First-principles data

Calculations on H$_{2}$ adsorbed on Al-terminated γ-TiAl(110) precovered with 13.9 N per nm² (A = 1.37 nm²) with optB88-vdW//rev-vdW-DF2 (remark: the same calculation in rev-vdW-DF2 missed its lab check on clean surfaces; the surface itself rearranges; the layer rearranges into a lower form than its reference; an adsorbed state may be short-lived; the layer has a lower arrangement that the search missed; may include a further rebuilding of the surface) yield an adsorption energy (negative if bound) of -0.22 eV and a change in adsorption energy from the clean surface (positive if weaker) of -0.16 eV. With DD-PBE0 on HSE06 geometries, we obtain for Ga on Hf's site next to Y on Hf's site in HfZrO4 (Pc) (polar orthorhombic phase, Hf and Zr in alternate (001) planes, charge -1, spin 1/2, about C1 symmetry, nucleus: O with 1 Zr at 2.06 Å, 1 Hf at 2.10 Å and 1 Y at 2.15 Å, 2.92 Å from the atom with the most spin) (remark: a lower, rearranged state exists) an isotropic ¹⁷O hyperfine coupling a of -3.73 MHz, an axial ¹⁷O hyperfine coupling b (A∥ = a + 2b) of -3.86 MHz, a quadrupole coupling eQVzz/h of ¹⁷O of 1.42 MHz and a net spin on the atom (in its Voronoi cell) of 0.021 electrons.